Simulation summary

Within optB88-vdW//rev-vdW-DF2, the reaction HCOOH* → COOH* + H* on Ir(211) precovered with 1.6 (EtCp) per nm² (1.82 nm² cell) (remark: the same calculation in rev-vdW-DF2 missed its lab check on clean surfaces' barriers) is found to have a forward barrier E$_{a}$,fwd, referenced to the adsorbed reactant of 0.37 eV and an E$_{a}$ of the reverse step, with the products adsorbed apart as the reference of 1.34 eV.
Within ωB97X-D3(BJ), the exchange reaction RuOF$_{4}$(g) + Al(CH$_{3}$)$_{2}$Cl(g) → RuOClF$_{3}$(g) + Al(CH$_{3}$)$_{2}$F(g) is found to have a TS entropy at 298 K and 1 bar relative to separated reactants (singlet pathway, step 2 of 2) of -186.4 J/(mol K) and a ZPE(TS) − ΣZPE(separated reactants) for step 2 of 2 on the singlet path of 4.1 kJ/mol.
The band of the bend of CH bonded to two C (mixed with the bend of CH bonded to two C and Cu; bend of NH bonded to C and two Cu; the 2nd highest in wavenumber of 8 such; one mode per cell) at the reacting site after the step aniline → NHPh* + H* (aniline dissociates at a bond to H) on pristine Cu(111) slab (0.9 nm² surface cell) was studied in PBEsol (remark: not checked against measurements; the product may have lower forms), where its absolute IR intensity A per cell (E-field perpendicular to the surface) equals 1.2 km/mol.
An In atom (neighbours O at 2.11, 2.12, 2.13, 2.24, 2.26 and 2.34 Å; nearest metal Zn at 2.94 Å; 2.69 Å from the defect) at interstitial H (charge +1; as a hydroxyl; nearest metals Zn at 2.5 Å, Zn at 2.5 Å, In at 2.7 Å, In at 2.7 Å and In at 2.8 Å) in amorphous indium zinc oxide with an atomic In:Zn ratio of 5:1 was studied in r²SCAN ΔSCF (remark: not checked against measurements; a learned potential made the glass; without the cell's charged background, about 0.2 eV higher per unit of positive charge), where its In 3d XPS binding energy shift vs. the mean over In atoms in the defect-free film equals -0.19 eV.
Within r²SCAN+rVV10, an N atom (bonded to 2 H and C, and to Si of the surface) of intact adsorbed aniline on bare β-Si3N4(10-10) (coverage 0.76 per nm²) (remark: at best metastable, as a reacted form is lower; a bond of the surface opens) is found to have an internuclear distance of the nitrogen-hydrogen bond of 1.02 angstrom, an internuclear distance of the nitrogen-carbon bond of 1.46 angstrom, an adsorbate–substrate bond distance d(N–Si) of 1.94 angstrom and a z coordinate relative to the highest non-hydrogen atom of the slab without adsorbate of 2.1 angstrom.
A Zn atom (bonded to 5 O; 3.80 Å from the defect) at an O vacancy holding two H (charge 0; as two H on metals; the missing O was bonded to 1 In and 2 Ga; nearest metals Ga at 2.0 Å, In at 2.1 Å, Ga at 2.5 Å, In at 3.0 Å and Ga at 3.4 Å) in amorphous indium gallium zinc oxide with an atomic ratio of In:Ga:Zn = 2:3:1 was studied in r2SCAN (remark: not checked against measurements; a learned potential made the glass; with the core hole its sign may differ), where its Zn 1s binding energy shift without final-state effects, relative to the Zn average in the defect-free film equals -0.69 eV and its ΔE$_{B}$(Zn 1s, initial state) with respect to the same site in the defect-free cell equals -0.08 eV.
Within HSE06, substitutional N on the O site in amorphous In-Ga-O (In:Ga = 1:5) (average over sites) (remark: a learned potential made the glass; not checked against measurements, and a related check on crystals missed) is found to have a reaction energy ΔE for V_O (charge 0) + ½N$_{2}$ → filled site (charge -1) with E$_{F}$ at the conduction band minimum (negative if favourable) of -0.53 eV.
Within r2SCAN, an O atom (bonded to 1 Ga and 2 Zn; to 4 Zn without the defect; 2.45 Å from the defect) at interstitial H (charge -1; as a hydroxyl; nearest metals Ga at 2.4 Å, Ga at 2.5 Å, Zn at 2.8 Å, Ga at 2.8 Å and Zn at 3.3 Å) in amorphous Ga-Zn oxide (Ga:Zn = 1:2) (remark: not checked against measurements; a learned potential made the glass; it may ionize in a larger cell; metals trap two of the electrons, and in HSE06 such forms are almost never as stable as charge +1; includes a lasting rearrangement of the glass; without the cell's charged background, about 0.2 eV higher per unit of positive charge; with the core hole its sign may differ) is found to have an O 1s binding energy shift without final-state effects, relative to the O average in the defect-free film of -0.83 eV and a ΔE$_{B}$(O 1s, initial state) with respect to the same site in the defect-free cell of -0.68 eV.